VASP (PBEsol, Makov-Payne) run on threefold-coordinated oxygen vacancy in polar HfO2 at Δμ(O) = −3 eV finished: relaxation energy of the first electron = 1.01 eV, correlation energy U = 0.431 eV, binding energy = 0.000 eV